First-principles data

Crystal; Symmetry; System; Theory; Remark; Surface energy σ [J/m^2]
ScGe; Cmcm, no. 63; (010) facet; DFT-r2SCAN; -; 1.08
Tm₃NdS₆; P2₁/m, no. 11; (301̄) facet; DFT-r2SCAN; -; 0.64
Cu₂CoTi; Pmmn, no. 59; (012) facet; DFT-r2SCAN; -; 2.09
SnHgCu₂Te₂S₂; C2, no. 5; (111) facet; r²SCAN+rVV10; -; 0.47
Fe₄ZrHfSi₂; P4/mmm, no. 123; (113) facet, non-spin-polarized; DFT-r2SCAN; -; 2.71
MgAuTe2; P-3m1; (10-12) surface; r²SCAN+rVV10; perhaps lowered by a distortion; 0.25
Cu₃Co₄Hf₄Mg₃Sb₇; R3, no. 146; (0001) facet, non-spin-polarized; DFT-r2SCAN; may be polar; 1.48
Ti₄InN₃; P6₃/mmc, no. 194; (101̄1) facet; DFT-r2SCAN; -; 1.88
ReCuO₄; I4₁/a, no. 88; (001) facet; r²SCAN+U+rVV10; -; 0.24
orthorhombic Co₂Si; -; (001) facet; DFT-r2SCAN; -; 2.21
langbeinite-type Mo₃Mg₂Cs₂O₁₂; -; (100) facet; DFT-r2SCAN; -; 0.47
ZnCuNaTe₂; P3m1, no. 156; (112̄0) facet; DFT-r2SCAN; -; 0.28
TaCu₃Se₂S₂; Cmm2, no. 35; (111) facet; DFT-r2SCAN; -; 0.63
In14NbTe14; P-1; (100) surface; r²SCAN+rVV10; -; 0.24
Bi₇Ag₈TlCs₁₆Cl₄₈; Fm3̄m, no. 225; (311) facet; DFT-r2SCAN; perhaps lowered by a distortion; 0.23
DyCsTe₄; P4/nbm, no. 125; (001) facet; r²SCAN+rVV10; -; 0.35
WC-type RuB; -; (112̄2) facet; DFT-r2SCAN; -; 2.89
ZnV₂N; Cmcm, no. 63; (150) facet; DFT-PBEsol; -; 1.97
ReLaB₄; Pbam, no. 55; (100) facet; r²SCAN+rVV10; -; 2.41
La5Si3O13; P63/m; (10-11) surface; DFT-r2SCAN; -; 0.81
CuLu₂LiSe₄; P2/m, no. 10; (102̄) facet; r²SCAN+rVV10; -; 0.57
Nb₂Sn₂O₇; Pc, no. 7; (010) facet; DFT-r2SCAN; -; 0.37
Rh₇Ta₄Hf₂Sb₇; P1, no. 1; (031) facet; DFT-r2SCAN; may be polar; 1.78
Zr6CN; P-31c; (10-11) surface; DFT-r2SCAN; -; 1.99
Zn₃Li₂K₂S₅; I4̄, no. 82; (001) facet, alternative slab cut; DFT-r2SCAN; may be polar; 0.88
VO₄BFH; P1̄, no. 2; (1̄11) facet; r²SCAN+U+rVV10; perhaps lowered by a distortion; 0.25
NbTiCdLaO₇; Imma, no. 74; (011) facet; DFT-PBEsol; may be polar; 1.34
Zr₃Hf₆ScN₁₂; P2/m, no. 10; (001) facet; DFT (LDA); -; 1.61
Ga₂SiS₂; P3̄m1, no. 164; (0001) facet; r²SCAN+D4; -; 0.13
NbTl₃S₄; Fdd2, no. 43; (151) facet; r²SCAN+rVV10; perhaps lowered by a distortion; 0.27
GaCo₅; C2/m, no. 12; (112̄) facet; DFT-r2SCAN; -; 1.97
Al₂Ir₄Nb₃Sb₃; P4̄3m, no. 215; (221) facet; r²SCAN+rVV10; may be polar; 2.15